Calculated properties

With HSE, we obtain for Sn substituting for W in Ba2WO5 (Pnma) (1 in 4) (remark: doubtful: it includes the strain energy of another functional's geometry) an energy of substitution of 8.08 eV.